an O dangling bond (backed by two Hf) with F in place of the O near the interface of amorphous HfO2 on monolayer MoS2, 1.2 Å into the amorphous HfO2 from interface 1 | r2SCAN+rVV10 (remark: one site in one model; not checked against measurements) | passivation reaction energy (negative if exothermic) exchanging atoms with F2 molecules and O2 molecules (Fermi level at mid-gap of monolayer MoS2) -2.25 eV